DFT results

alpha-quartz silica, S_O-Zr_Si complex, M_tot = 1 μ_B at q = +1, M_tot = 0 μ_B at q = 0 / DD-r2SCAN (remark: it has rearranged away from the named sites) / configuration coordinate displacement ΔQ for the +1/0 transition 9.69 amu^½ Å / maximum displacement of any atom between the q = +1 and q = 0 geometries 0.83 Å
m-hafnium oxide, Ti_Hf-Y_Hf complex, charge 0, spin 1/2, about C1 symmetry, nucleus: Hf with 7 O at 2.01 to 2.28 Å, 2.16 Å from the atom with the most spin / r2SCAN on HSE06 geometries (remark: a lower, rearranged state exists; the isotropic part lacks core polarization) / isotropic component of the ¹⁷⁷Hf hyperfine tensor -14.3 MHz / ¹⁷⁷Hf anisotropic hyperfine parameter b (A∥ = a + 2b) 0.56 MHz
Br-terminated Si(100)-(2×1) (one Br per dimer atom), etch step (*Si)2(*SiBr)SiBr + HF(g) → (*Si)2SiBrF + *SiHBr (HF breaking the Si-Si dimer bond), simulation cell of 1.18 nm² / r2SCAN+rVV10 (remark: this method missed its lab check on barriers) / activation barrier relative to the adsorbed reactants 1.97 eV / saddle-point energy relative to the separated-reactant asymptote 1.72 eV / energy barrier for the reverse reaction 1.98 eV / overall activation energy (maximum energy increase from any state to any subsequent state) 1.97 eV